Simulation summary

Q: What does PET-OMat-S+D3(BJ) (machine-learned potential) give for Ge₂S₃Se (space group Cm, no. 8)?
A: The shear modulus (Hill average) is 8.64 GPa, the Young's modulus (Hill average) is 21.92 GPa and the Poisson's ratio (Hill average) is 0.268.

Q: What does DFT (r2SCAN) give for a sheet of CoCl₃ (space group P3̄1m, no. 162) (1-layer slab)?
A: The ionization energy is 7.19 eV.

Q: What does MS-B86bl give for Rb₃K₂AgSb₂ (space group R3̄m, no. 166)?
A: The mean electron mass is 0.21 m_e.

Task: estimate the r²SCAN+rVV10 result for a CsHgTlCl₆(112̄0) slab (space group P312, no. 149) (3.4 Å thick layer).
Answer: theoretical band gap 3.42 eV